Computed values

When RuNiSi4 (ruthenium nickel silicide) [P4/mmm, no. 123] is calculated with GGA-PBEsol, the formation enthalpy is -0.43 eV atom⁻¹.
When GaAlN2 [P3m1] (P3m1 order with 17% unlike pairs) is calculated with GGA-PBE, the formation enthalpy is -0.93 eV atom⁻¹.